Simulation summary

* monoclinic SiP2O7 in P21/c, No. 14: r²SCAN high-frequency relative permittivity 2.58, ε0 − ε∞ 3.41, real part of the refractive index 1.61, birefringence 0.006, reflectivity below the band gap 0.054, optical polarizability 9.15 Å³ per formula unit
* AgMgScF6 in P-31c: r²SCAN high-frequency relative permittivity 2.27, ε0 − ε∞ 4.15, real part of the refractive index 1.51, birefringence 0.026, reflectivity below the band gap 0.041, optical polarizability 8.99 Å³ per formula unit
* Ag2ZnSiTe4 in I-4, No. 82: r2SCAN and r2SCAN+rVV10 high-frequency relative permittivity 9.26, ε0 − ε∞ 1.87, real part of the refractive index 3.04, birefringence 0.007, reflectivity below the band gap 0.255, optical polarizability 41.1 Å³ per formula unit
* Hf(SO4)2 in Pnma, No. 62: HSE06 high-frequency relative permittivity 3.00, real part of the refractive index 1.73, birefringence 0.034, reflectivity below the band gap 0.072, optical polarizability 12.2 Å³ per formula unit